| compound | system | functional | remark | interatomic potential energy U(r) at r = 1.6 Å [eV] | interatomic potential energy U(r) at r = 1.8 Å [eV] | interatomic potential energy U(r) at r = 2 Å [eV] |
|---|---|---|---|---|---|---|
| free pair of neutral calcium and iridium atoms | lowest electronic state found, relative to the separated-atom limit | scalar-relativistic CCSD(T) | not checked against measurements; lacks spin-orbit coupling, which matters here | 5.304 | 0.580 | -1.071 |